## Fe replacing Ga or In at the interface of In₀.₂₅Ga₀.₇₅As grown on GaAs(001), 1.56×10¹⁴ cm⁻²
HSE results
E(Ga site, bulk GaAs) − E(main interface site): 0.11 eV
impurity energy on the Ga sublattice in the first atomic plane of GaAs, referenced to the principal interfacial site: 0.07 eV
energy at the Ga site in the second atomic layer of In₀.₂₅Ga₀.₇₅As relative to the main interface site: 0.00 eV
E(Ga site, bulk In₀.₂₅Ga₀.₇₅As) − E(main interface site): -0.01 eV